## a-InGaZnO$_{4}$ (cooling rate 3 K/ps), O atom (bonded to 3 Ga; 2.48 Å from the defect) at interstitial H (charge -1; as a hydroxyl; nearest metals Ga at 2.4 Å, In at 2.5 Å, In at 2.8 Å, In at 3.2 Å and Zn at 3.3 Å)
LAK on r2SCAN geometries results
remark: such values missed their lab check; a learned potential made the glass; it may ionize in a larger cell; metals trap two of the electrons, and in HSE06 such forms are almost never as stable as charge +1; includes a lasting rearrangement of the glass
quadrupole coupling C_Q of ¹⁷O: 5.32 MHz